| Crystal | Space group | Theory | Result |
|---|---|---|---|
| strontium zinc rhodium oxide (Sr2ZnRhO6) | No. 225 | r²SCAN | average Bader volume of Sr 16.0 Å3; average Bader volume of Zn 7.8 Å3; average Bader volume of Rh 9.2 Å3; average Bader volume of O 12.3 Å3 |
| sodium manganese neptunium sulfide (Na3MnNp3S8) | No. 166 | r²SCAN | absolute value of the spin moment μS at the Mn site (SOC included) 4.39 μB; absolute value of the spin moment μS at the Np site (SOC included) 3.06 μB; net spin magnetisation including spin-orbit coupling 14.58 μB per formula unit |
| sodium copper oxide (Na3CuO3) | No. 136 | r²SCAN | energy separation ΔE to the next valence band 0.00 eV |
| nickel aluminum germanide (NiAlGe) | No. 129 | r²SCAN | average interband contribution to Im(ε) in the 800–2500 nm range 16 |